Simulation summary

| formula | symmetry | system | functional | remark | ¹⁷O NQCC [MHz] | integrated spin magnetization in the atom's Voronoi volume [electrons] |
|---|---|---|---|---|---|---|
| m-zirconium oxide | - | defect pair of a Mg atom occupying a Zr lattice site and a C atom occupying an O lattice site, charge 0, spin 1, on the O site with 3 Zr at a mean 2.09 Å, about C1 symmetry, nucleus: O with 4 Zr at 2.11 to 2.32 Å, 2.61 Å from the atom with the most spin | r2SCAN on HSE06 geometries | - | -0.89 | 0.045 |
| monoclinic HfO2 | P21/c | Lu on Hf's site next to interstitial Cu, charge -1, spin 1/2, about C1 symmetry, nucleus: O with 4 Hf at 2.08 to 2.30 Å and 1 Cu at 2.22 Å, 2.22 Å from the atom with the most spin | r2SCAN on HSE06 geometries | this charge is never the stable one | 1.22 | 0.074 |
| zircon (ZrSiO4) | - | defect pair of a La atom occupying a Zr lattice site and a La atom occupying a Zr lattice site, charge -1, spin 1/2, about Cs symmetry, nucleus: O with 1 Si at 1.60 Å, 1 Zr at 2.14 Å and 1 La at 2.53 Å, 2.44 Å from the atom with the most spin | r2SCAN on HSE06 geometries | - | 3.32 | 0.158 |
| alpha-aluminium oxide | R-3c | Ag atom occupying an Al lattice site, charge 0, spin 1, about C3 symmetry, nucleus: O with 4 Al at 1.85 to 1.97 Å, 4.73 Å from the atom with the most spin, mean of 3 alike | r2SCAN on HSE06 geometries | - | 2.36 | 0.013 |